monoclinic Na₂Cu₂HfTe₄ in C2/m by BEEF-vdW => D(E) averaged from about 0.2 eV below to about 0.2 eV above EF 0.109 states/eV per atom
tetragonal NbMo₅ in P4/mmm by hybrid DFT (HSE06) => D(E) averaged from about 0.2 eV below to about 0.2 eV above EF 0.440 states/eV per atom
orthorhombic Y₂NiP in Amm2 by hybrid DFT (HSE06) => D(E) averaged from about 0.2 eV below to about 0.2 eV above EF 0.538 states/eV per atom, mean carrier speed at the Fermi energy 3.319 10⁵ m/s
tetragonal Zr₂Si in I4/mcm, under biaxial strain of +0.8% in the (001) plane by hybrid DFT (HSE06) => D(E) averaged from about 0.2 eV below to about 0.2 eV above EF 0.382 states/eV per atom, elastic strain energy 2.034 meV per atom, avg. in-plane stress (+ = tension) 2.022 GPa
orthorhombic La₂PtGe in Amm2 by DFT (r2SCAN) => D(E) averaged from about 0.2 eV below to about 0.2 eV above EF 0.400 states/eV per atom, mean carrier speed at the Fermi energy 3.843 10⁵ m/s, ħω_p (directional average) 2.640 eV, orientation-averaged ρλ product 32.65 10⁻¹⁶ Ω m²
tetragonal Ag₂AuIn in P4/mmm, with the lattice vectors of Pd₂AuIn by SCAN+rVV10 => D(E) averaged from about 0.2 eV below to about 0.2 eV above EF 0.255 states/eV per atom, mean carrier speed at the Fermi energy 12.64 10⁵ m/s
monoclinic RuAl in Pm by hybrid DFT (HSE06) => D(E) averaged from about 0.2 eV below to about 0.2 eV above EF 0.416 states/eV per atom
hexagonal ZrPtIn in P6̄2m by PBEsol+SOC => D(E) averaged from about 0.2 eV below to about 0.2 eV above EF 0.322 states/eV per atom